DFT results

Compound	Case	Method	Remark	Result
amorphous InGaZnO4 of low density (4.75 g/cm³)	O atom (bonded to 4 In; 2.59 Å from the defect) at an O vacancy (charge +2; the missing O was bonded to 3 In; nearest metals In at 2.4 Å, In at 2.6 Å, In at 2.9 Å, Zn at 3.1 Å and In at 4.0 Å)	HSE06 on r2SCAN geometries	such values missed their lab check; a learned potential made the glass	quadrupole coupling C_Q of ¹⁷O 4.02 MHz
α-cristobalite SiO2(101) terminated by 4.9 non-geminal single silanol groups per nm²	reaction O-H* + W(NtBu)2(NMe2)2 → O-W(NtBu)2(NMe2)* + HNMe2 (first ligand exchange), 1.63 nm² supercell	r2SCAN+rVV10	this method missed its lab check on barriers	activation barrier (from the adsorbed state) 0.16 eV; transition-state energy (relative to the separated reactants) -1.05 eV; reverse barrier (from the adsorbed products) 0.75 eV; overall barrier (largest rise from any state to a later one, desorption included) 0.67 eV